Simulation summary

Formula; Space group; Case; Theory; Remark; Result
Li8Cu; I4/mmm; -; PET-OMat-S (machine-learned potential); -; "elastic constant C44 11.72 GPa; Poisson's ratio (Hill average) 0.313; longitudinal speed of sound in a polycrystal 4.677 km/s; transverse speed of sound in a polycrystal 2.439 km/s; elastic Debye temperature 313.0 K"
Ti7P3; #186; -; PET-OMat-S (machine-learned potential); -; "elastic constant C44 70.78 GPa; Poisson's ratio (Hill average) 0.281; longitudinal speed of sound in a polycrystal 7.093 km/s; transverse speed of sound in a polycrystal 3.915 km/s; elastic Debye temperature 523.5 K"
Ga3Al2P4As; #160; -; PET-MAD-S 1.6 (machine-learned potential); -; "elastic constant C44 40.81 GPa; Poisson's ratio (Hill average) 0.246; Vickers hardness (empirical estimate) 6.980 GPa; longitudinal speed of sound in a polycrystal 6.108 km/s; transverse speed of sound in a polycrystal 3.543 km/s; elastic Debye temperature 425.4 K"
PtS2; #186; on the lattice of PbS2; DFT-LDA; doubtful: it relaxed to a cell whose proportions differ from the given one's by over 8%; elastic constant C44 8.70 GPa
CsKZn2P2; #164; -; PET-OMat-S (machine-learned potential); -; "elastic constant C44 12.93 GPa; Poisson's ratio (Hill average) 0.232; longitudinal speed of sound in a polycrystal 4.199 km/s; transverse speed of sound in a polycrystal 2.481 km/s; elastic Debye temperature 272.5 K"
FeRhAl2; #123; -; SevenNet-0 (machine-learned potential); -; "elastic constant C44 84.97 GPa; Poisson's ratio (Hill average) 0.339; longitudinal speed of sound in a polycrystal 5.618 km/s; transverse speed of sound in a polycrystal 2.776 km/s; elastic Debye temperature 397.2 K"
YbPd5Al2; #139; -; GGA-PBEsol; -; "elastic constant C44 75.57 GPa; Poisson's ratio (Hill average) 0.319; longitudinal speed of sound in a polycrystal 4.670 km/s; transverse speed of sound in a polycrystal 2.406 km/s; elastic Debye temperature 322.8 K"
Cd2ZnS3; #156; -; Stillinger-Weber (force field); -; "elastic constant C44 34.09 GPa; Poisson's ratio (Hill average) 0.272; longitudinal speed of sound in a polycrystal 5.215 km/s; transverse speed of sound in a polycrystal 2.919 km/s; elastic Debye temperature 340.3 K"
Y3AlO6; #146; -; MACE-MPA-0 (machine-learned potential); -; "elastic constant C44 71.06 GPa; Poisson's ratio (Hill average) 0.303; longitudinal speed of sound in a polycrystal 6.970 km/s; transverse speed of sound in a polycrystal 3.705 km/s; elastic Debye temperature 524.1 K"
Mg3Y2O6; #160; -; MACE-MPA-0 (machine-learned potential); -; "elastic constant C44 49.25 GPa; Poisson's ratio (Hill average) 0.304; longitudinal speed of sound in a polycrystal 6.598 km/s; transverse speed of sound in a polycrystal 3.503 km/s; elastic Debye temperature 481.8 K"
TaMoCo5Pt; P4/mmm; -; MACE-MPA-0 (machine-learned potential); -; "elastic constant C44 150.7 GPa; Poisson's ratio (Hill average) 0.279; longitudinal speed of sound in a polycrystal 5.776 km/s; transverse speed of sound in a polycrystal 3.198 km/s; elastic Debye temperature 455.4 K"
Ba5Bi2OTe; P4/mmm; -; MACE-MPA-0 (machine-learned potential); -; "elastic constant C44 12.33 GPa; Poisson's ratio (Hill average) 0.266; longitudinal speed of sound in a polycrystal 3.016 km/s; transverse speed of sound in a polycrystal 1.704 km/s; elastic Debye temperature 164.4 K"
Co2TiCu2; R-3m; -; EAM (force field); -; "elastic constant C44 38.34 GPa; Poisson's ratio (Hill average) 0.365; longitudinal speed of sound in a polycrystal 4.882 km/s; transverse speed of sound in a polycrystal 2.251 km/s; elastic Debye temperature 322.0 K"
La2Pd2In; P4/mbm; -; CHGNet 0.3.0 (machine-learned potential); -; "elastic constant C44 10.92 GPa; Poisson's ratio (Hill average) 0.425; longitudinal speed of sound in a polycrystal 3.205 km/s; transverse speed of sound in a polycrystal 1.155 km/s; elastic Debye temperature 133.0 K"
SrCa2Cu9; #166; -; MACE-MPA-0 (machine-learned potential); -; "elastic constant C44 29.49 GPa; Poisson's ratio (Hill average) 0.319; longitudinal speed of sound in a polycrystal 4.102 km/s; transverse speed of sound in a polycrystal 2.114 km/s; elastic Debye temperature 274.3 K"
Ti5WCo4; #123; at 4 GPa; MACE-MPA-0 (machine-learned potential); -; "elastic constant C44 55.15 GPa; Poisson's ratio (Hill average) 0.378; longitudinal speed of sound in a polycrystal 5.640 km/s; transverse speed of sound in a polycrystal 2.502 km/s; elastic Debye temperature 353.3 K"